formula; space group; case; functional; calculated bandgap energy [eV]
TiRe3S5Te3; P3m1; -; HSEsol+SOC; 0.00
Heusler TiNi₂Ga; -; -; HSE06; 0.00
GeCl₄; C2/c; at 3 GPa; HSE06+D3(BJ); 5.51
Ga₂IBr₃; Cm; -; HSE06+D3(BJ); 3.15
Mg₄Se₃Te; Cm; -; WC; 1.90
BaInSiH; P3m1; -; DD-RSH-CAM; 0.88
Ba4SrAu2S7O; Cm; +3% biaxial strain in the (100) plane, other dimensions held; RS-DDH; 1.51
PbCr₂I₆ (lead chromium iodide); C2/m; -; HSE06; 1.52